Crystal	Space group	Method	Static relative permittivity	lab value
beryllium polyphosphate (BeP₂O₆)	Aea2	r2SCAN+rVV10	3.6	-
AsTeI	Pnma	r2SCAN+rVV10	52.3	-
sodium tin tribromide (NaSnBr₃)	R3c	r2SCAN+rVV10	21.2	-
Ag₂SeI₆	C2/m	r2SCAN+rVV10	33.1	-
Na₃AlP₂O₈	P4̄c2	r2SCAN+rVV10	5.1	-
MgCdZnP2	P2/m	r²SCAN	46.5	-
Na₂GeBr₄	Fmm2	r2SCAN+rVV10	9.3	-
Pr₄Sc₃Rh₅O₁₈ (praseodymium scandium rhodium oxide)	P2₁	r²SCAN	18.1	-
SrMgHF3	Cmc21	HSE06	10.5	-
GaGeSiAs	R3m	r²SCAN	13.4	-
Sr2PdTiO6	C2/m	PBEsol	42.6	-
potassium tetraoxorhenate(VII) (KReO₄)	C2/m	r²SCAN	6.2	-
rutile-type zirconium(IV) oxide	-	PBEsol	36.7	ZrO2 (phase not stated): static permittivity = 25 (approximate value)
Sr₂ZrO₄ (strontium zirconium oxide)	Pbca	r²SCAN	25.7	-
SrHf₄P₆O₂₄	R3̄	r²SCAN	10.1	-
cubic plumbous fluoride	-	HSE06	40.8	static permittivity = 29.3 (cubic)
tungsten(IV) telluride (WTe₂)	R3m	HSE06+D3	16.0	-
FrLaO2	I-42d	r²SCAN	11.3	-
SrBC₃N₃	R3̄c	r²SCAN	11.9	-
KLiHfTe₃ (potassium lithium hafnium telluride)	Pnma	r²SCAN	18.6	-
MgBe₄S₅ (magnesium beryllium sulfide)	C2	r²SCAN	7.3	-
AgSbP₂S₆	R3̄	r²SCAN	25.7	-
LuGeF7	P21	r²SCAN	6.5	-
Zn₄KSb₃O₁₂	R3	r²SCAN	9.7	-